{"formula": "IrNi3Ge4", "sg": "P21/m", "xc": "MACE-MPA-0 (machine-learned potential)", "average volume per atom [A^3/atom]": 14}
{"formula": "GaAlPBi", "sg": "Pmm2, No. 25", "xc": "PBE", "Voigt–Reuss–Hill shear modulus [GPa]": 29.43, "E_VRH [GPa]": 74.37, "isotropic Poisson ratio (VRH)": 0.264, "longitudinal sound velocity vl (polycrystalline) [km/s]": 4.168, "polycrystalline transverse sound velocity [km/s]": 2.361, "Debye temperature from elastic wave velocities [K]": 262.3}
{"formula": "MgReSbBi", "sg": "I4/mmm, No. 139", "xc": "WC", "computed bandgap energy [eV]": 0.0}
{"formula": "MgAl₂HfO₆", "sg": "R32, No. 155", "xc": "PBEsol", "electron effective mass m* [m_e]": 0.47}
{"formula": "NiGa4", "sg": "I4/mmm", "xc": "r2SCAN", "electronic density of states near the Fermi level (within about 0.2 eV) [states/eV per atom]": 0.399}
{"formula": "YLuP₄C₄", "sg": "P4/m, No. 83", "xc": "PET-MAD-S 1.6 (machine-learned potential)", "bulk modulus B [GPa]": 69}
{"formula": "MnS", "sg": "R-3m", "case": "-1.2% biaxial strain in the (0001) plane", "xc": "PBE+U", "largest local magnetic moment (spin contribution) [μB]": 4.483, "measured": "unstrained MnS (α, Fm-3m): ordered moment 5 μB (for Mn, 4.2 K)"}
{"formula": "Li₂CuTeS₃I", "sg": "Cm, No. 8", "case": "(010) in-plane biaxial strain of +2%", "xc": "PBE+D3", "computed bandgap energy [eV]": 1.0}
{"formula": "HgCdSTe", "sg": "R3m, No. 160", "case": "(101̄0) in-plane biaxial strain of +1.5%", "xc": "PET-OMAD-S (machine-learned potential)", "E(ε) − E(0) [meV/atom]": 2.657, "mean biaxial stress (tension positive) [GPa]": 0.969}
{"formula": "AlSbO4", "sg": "P3121", "case": "at 1.5 GPa", "xc": "revPBE", "computed direct gap Eg,dir [eV]": 2.790}
{"formula": "CuSnZn₂O₄", "sg": "C2/m, No. 12", "case": "(001) in-plane biaxial strain of -1.5%", "xc": "PET-OMat-S (machine-learned potential)", "average volume per atom [A^3/atom]": 13}
{"formula": "HgPbSSe", "sg": "P3m1, No. 156", "xc": "GW (G0W0 from LDA)", "computed direct gap Eg,dir [eV]": 0.619}
{"formula": "CaRuO₂S", "sg": "P4/mmm, No. 123", "case": "constrained to the SrRuO₂S lattice", "xc": "PBE", "computed bandgap energy [eV]": 0.0}
{"formula": "Ag₃Cu₂In", "sg": "P6̄m2, No. 187", "case": "(0001) in-plane biaxial strain of +3%", "xc": "PBE", "computed bandgap energy [eV]": 0.0}
{"formula": "GeSnO₃", "sg": "Amm2, No. 38", "case": "pressure: 2.5 GPa", "xc": "PBE", "computed direct gap Eg,dir [eV]": 2.524}
{"formula": "TaWRu₃Co₃", "sg": "P4mm, No. 99", "case": "(001) in-plane biaxial strain of -1.5%", "xc": "optB88-vdW", "electronic density of states near the Fermi level (within about 0.2 eV) [states/eV per atom]": 0.825, "E(ε) − E(0) [meV/atom]": 7.128, "mean biaxial stress (tension positive) [GPa]": -6.448}